{"compound": "monoclinic C5Cl3MnO5Sn", "space_group": "#14", "method": "HSEsol", "computed E_g^dir [eV]": 4.645}
{"compound": "tetragonal Cs2SnH5F", "space_group": "#107", "system": "fixed Rb2SnH5F cell", "method": "LDA", "computed E_g^dir [eV]": 2.420}